First-principles data

Q: What does r²SCAN+rVV10 give for CdI (No. 160)?
A: The volume is 37.0 Å³ per atom.

Task: estimate the HSE06+D3 result for iridium monoboride (No. 216).
Answer: calculated band gap 0.56 eV

Q: What does r²SCAN0 give for cesium aluminate (No. 227)?
A: The calculated band gap is 7.57 eV.

Q: What does DFT (r2SCAN) give for the (10-12) surface of Y8CuP5S3 (P63/mmc)?
A: The surface energy is 1.64 J/m².